First-principles data

r2SCAN molecular dynamics run on initially clean Mo(100) with 7.6 F atoms added per nm², recoil ejection of MoF from the surface, recoil of 7.767 eV along the outward normal given to the entire MoF group with the ligands it shares with neighbours, 8 Mo–Mo and 1 F–Mo surface bonds, Mo 1.60 Å beneath the top atom, cell area 0.79 nm², 0 K, one trajectory finished: greatest force pulling the MoF back = 4.41 eV/Å, rise of the MoF at the greatest force = 0.54 Å, angle of its flight from the normal (as the MoF comes clear) = 28 degrees, kinetic energy of its lateral motion (as the MoF comes clear) = 0.14 eV, kinetic energy of its rotation and vibration (as the MoF comes clear) = 0.27 eV, kinetic energy of the slab (as the MoF comes clear) = 0.29 eV